compound, method, remark, result
Al0.55Si0.26P0.19O1.82 glass, r2SCAN+rVV10, a learned potential made the glass, density 2.688 g/cm³; Young's modulus 94.9 GPa; mean coordination of the cations 4.25; mean bond length 1.702 Å; formation energy -2.96 eV/atom
Si0.55B0.24P0.21O1.98 glass, r2SCAN+rVV10, a learned potential made the glass, density 2.210 g/cm³; Young's modulus 53.0 GPa; mean coordination of the cations 3.79; mean bond length 1.554 Å; formation energy -2.70 eV/atom
aluminum strontium oxynitride glass (Al0.95Sr0.05O0.848N0.418), r2SCAN+rVV10, a learned potential made the glass, density 3.185 g/cm³; Young's modulus 173 GPa; mean coordination of the cations 4.36; mean bond length 1.901 Å; formation energy -2.56 eV/atom
hafnium lanthanum silicon oxynitride glass (Hf0.56La0.27Si0.17O1.052N0.542), r2SCAN+rVV10, a learned potential made the glass, density 7.749 g/cm³; Young's modulus 124 GPa; mean coordination of the cations 5.90; mean bond length 2.207 Å; formation energy -2.92 eV/atom
Zr0.72Sc0.22Al0.06O1.86 glass, r2SCAN+rVV10, a learned potential made the glass, density 5.159 g/cm³; Young's modulus 134 GPa; mean coordination of the cations 6.37; mean bond length 2.116 Å; formation energy -3.67 eV/atom
Se0.41As0.39Sb0.2 glass, a learned potential, -, density 4.775 g/cm³; number density 33.45 atoms/nm³; mean coordination 2.669
Hf0.89Al0.11Ox glass, r2SCAN+rVV10, a learned potential made the glass, density 8.894 g/cm³; Young's modulus 141 GPa; mean coordination of the cations 6.18; mean bond length 2.079 Å; formation energy -3.67 eV/atom
Si0.44Ti0.3Nb0.26O2.13 glass, r2SCAN+rVV10, a learned potential made the glass, density 3.197 g/cm³; Young's modulus 75.5 GPa; mean coordination of the cations 4.64; mean bond length 1.794 Å; formation energy -2.99 eV/atom